Simulation summary

Formula & Case & Theory & Remark & Result \\
\hline
an O vacancy with added H and F near the interface of orthorhombic Hf0.5Zr0.5O2(100) on amorphous SiO2 & 0.7 Å into the orthorhombic Hf0.5Zr0.5O2 from interface 1 & HSE06 hybrid DFT & one site in one model; this method missed its lab check & one third of the trace of the 91Zr hyperfine tensor A, atom with the most spin, charge state +1 54.9 MHz \\
O vacancy with 2 H atoms added near the interface between orthorhombic Hf$_{0.5}$Zr$_{0.5}$O$_{2}$(100) and amorphous Al$_{2}$O$_{3}$ & a-Al$_{2}$O$_{3}$ side of interface 1, d = 0.0 Å & HSE06 hybrid DFT & one site in one model; this method missed its lab check & one third of the trace of the 91Zr hyperfine tensor A, atom with the most spin, charge state -1 92.9 MHz \\
interstitial H atom in the vicinity of the a-ZrO$_{2}$/a-Al$_{2}$O$_{3}$ interface & amorphous Al$_{2}$O$_{3}$ layer, 0.3 Å away from interface 2, bonded to 1 oxygen when the charge is +1 and to 2 zirconium when it is -1 & HSE06 hybrid DFT & one site in one model; the H stays a proton, with its electrons on the stack's own atoms; this method missed its lab check & one third of the trace of the 91Zr hyperfine tensor A, atom with the most spin, charge state 0 -31.9 MHz \\